DFT results

orthorhombic In₂GaSb₃ (Imm2, orthorhombic), +3.6% uniaxial strain along [100]; r2SCAN; uniaxial stress, positive in tension 2.150 GPa
YScTa2O8 (P2), +1.5% uniaxial strain along [100], other dimensions held; LDA; uniaxial stress, positive in tension 4.370 GPa
Ge3Si3N8 (Pm), +3% uniaxial strain along [100], other dimensions held; PBE; uniaxial stress, positive in tension 9.466 GPa
monoclinic ordered W₀.₅Mo₀.₅O₃ (P2₁, monoclinic), +2.25% uniaxial strain along [100]; r2SCAN; uniaxial stress, positive in tension 1.870 GPa
tetragonal RbCuTiN₂ (P4̄m2, tetragonal), -0.75% uniaxial strain along [001]; PBEsol (remark: doubtful); uniaxial stress, positive in tension -0.890 GPa
hexagonal FeI₃O₉ (P6₃, hexagonal), +1.6% uniaxial strain along [0001]; PBE (remark: not the ground state); uniaxial stress, positive in tension 0.318 GPa
zinc blende ZnS (F4̄3m, cubic), -2% uniaxial strain along [111]; LDA (remark: doubtful); uniaxial stress, positive in tension -2.679 GPa
orthorhombic KSn₃P₃ (Pnma, orthorhombic), -2.4% uniaxial strain along [010]; PBE; uniaxial stress, positive in tension -1.604 GPa
orthorhombic K₄Sb₂O₅ (Amm2, orthorhombic), -3.6% uniaxial strain along [001]; PBE; uniaxial stress, positive in tension -1.362 GPa
tetragonal ordered PbS₀.₂₅Se₀.₇₅ (P4/mmm, tetragonal), -3% uniaxial strain along [001]; r2SCAN; uniaxial stress, positive in tension -4.718 GPa
tetragonal Ni₃Cu₂Al₅ (P4/mmm, tetragonal), +3% uniaxial strain along [110]; PBE; uniaxial stress, positive in tension 4.450 GPa
gamma-TiCu (P4/nmm), +1.5% uniaxial strain along [110], other dimensions held; PBEsol (remark: doubtful); uniaxial stress, positive in tension 3.623 GPa
tetragonal CoNi₆Cu (P4/mmm, tetragonal), -0.8% uniaxial strain along [001]; PBEsol (remark: doubtful); uniaxial stress, positive in tension -1.453 GPa
hexagonal AgInSn₂ (P6̄m2, hexagonal), -1% uniaxial strain along [11-20]; PBEsol; uniaxial stress, positive in tension -0.187 GPa
delafossite CuInO₂, -3% uniaxial strain along [0001]; LDA (remark: doubtful); uniaxial stress, positive in tension -7.864 GPa
orthorhombic Ag₅AuIn₂ (C222, orthorhombic), +0.8% uniaxial strain along [010]; PBEsol; uniaxial stress, positive in tension 0.461 GPa